Computed values

CO adsorbed on Si-terminated NiSi2(111) by rev-vdW-DF2 (remark: this method missed its lab check on binding energies) → harmonic Gibbs free energy of adsorption at 10 Pa and 200 °C 0.84 eV, harmonic Gibbs free energy of adsorption at 10 Pa and 300 °C 1.06 eV, harmonic Gibbs free energy of adsorption at 10 Pa and 400 °C 1.28 eV
Ru(10-15) with adsorbed NHNH by rev-vdW-DF2 (remark: this method missed its lab check on binding energies) → harmonic Gibbs free energy of adsorption at 10 Pa and 200 °C -1.83 eV, harmonic Gibbs free energy of adsorption at 10 Pa and 300 °C -1.56 eV, harmonic Gibbs free energy of adsorption at 10 Pa and 400 °C -1.29 eV
Mo(321) with adsorbed MoF4 by r2SCAN+rVV10//rev-vdW-DF2 (remark: the same calculation in rev-vdW-DF2 missed its lab check on binding energies; some starts fell apart, so it may be short-lived) → harmonic Gibbs free energy of adsorption at 10 Pa and 200 °C -4.00 eV, harmonic Gibbs free energy of adsorption at 10 Pa and 300 °C -3.69 eV, harmonic Gibbs free energy of adsorption at 10 Pa and 400 °C -3.38 eV
Al(C2H5)I2 adsorbed on the (110) facet of Al3Ta with Al as the terminating layer by rev-vdW-DF2 (remark: this method missed its lab check on binding energies) → harmonic Gibbs free energy of adsorption at 10 Pa and 200 °C -0.82 eV, harmonic Gibbs free energy of adsorption at 10 Pa and 300 °C -0.53 eV, harmonic Gibbs free energy of adsorption at 10 Pa and 400 °C -0.25 eV
atomic I adsorbed on Ni(111) by rev-vdW-DF2 (remark: this method missed its lab check on binding energies) → harmonic Gibbs free energy of adsorption at 10 Pa and 200 °C -2.19 eV, harmonic Gibbs free energy of adsorption at 10 Pa and 300 °C -1.99 eV, harmonic Gibbs free energy of adsorption at 10 Pa and 400 °C -1.78 eV
CO adsorbed on the (111) facet of CoSi2 with Si as the terminating layer by RPBE//rev-vdW-DF2 (remark: the same calculation in rev-vdW-DF2 missed its lab check on binding energies) → harmonic Gibbs free energy of adsorption at 10 Pa and 200 °C 0.02 eV, harmonic Gibbs free energy of adsorption at 10 Pa and 300 °C 0.25 eV, harmonic Gibbs free energy of adsorption at 10 Pa and 400 °C 0.48 eV
cod adsorbed on Pt(111), cod: 1,5-cyclooctadiene by r2SCAN+rVV10//rev-vdW-DF2 (remark: the same calculation in rev-vdW-DF2 missed its lab check on binding energies) → harmonic Gibbs free energy of adsorption at 10 Pa and 200 °C -1.25 eV, harmonic Gibbs free energy of adsorption at 10 Pa and 300 °C -0.94 eV, harmonic Gibbs free energy of adsorption at 10 Pa and 400 °C -0.63 eV
MoOCl2 adsorbed on the (110) facet of Mo3Si with Si as the terminating layer by RPBE//rev-vdW-DF2 (remark: the same calculation in rev-vdW-DF2 missed its lab check on binding energies; some starts fell apart, so it may be short-lived) → harmonic Gibbs free energy of adsorption at 10 Pa and 200 °C -0.73 eV, harmonic Gibbs free energy of adsorption at 10 Pa and 300 °C -0.43 eV, harmonic Gibbs free energy of adsorption at 10 Pa and 400 °C -0.13 eV